{"compound": "Au1 B1 S2", "space_group": "P2₁, No. 4", "method": "AK13", "remark": "doubtful", "effective mass of electrons [m₀]": 0.85}
{"compound": "ordered Rb₀.₇₅K₀.₂₅H", "space_group": "Pm-3m, No. 221", "method": "HSE06", "effective mass of electrons [m₀]": 0.51}
{"compound": "Cs1 I1 Li2 Te1", "space_group": "I4mm, No. 107", "method": "r2SCAN-L", "effective mass of electrons [m₀]": 0.46}
{"compound": "Au1 Ga1 Se2", "space_group": "P4₂/m, No. 84", "method": "MGGAC", "effective mass of electrons [m₀]": 1.01}
{"compound": "C1 Ga1 Li1", "space_group": "F-43m, No. 216", "method": "WC", "effective mass of electrons [m₀]": 0.29}
{"compound": "Au1 F1 K2", "space_group": "R-3m, No. 166", "method": "HSE06", "effective mass of electrons [m₀]": 0.49}
{"compound": "cesium dititanate", "space_group": "C2/m, No. 12", "method": "HSE06", "remark": "doubtful", "effective mass of electrons [m₀]": 3.06}
{"compound": "MgCdGa4O8", "space_group": "F-43m", "method": "LDA", "effective mass of electrons [m₀]": 0.24}